Simulation summary

Na2AuBi [Cmcm] by r²SCAN => volume 26.7 Å³/atom
Cu4Al7SbO16 [P2/m] by PBE0 => volume 9.8 Å³/atom
Be35MoO36 [P3m1] by r²SCAN => volume 7.1 Å³/atom
CdGaSnSb₃ [Imm2] by r2SCAN+rVV10 => volume 32.5 Å³/atom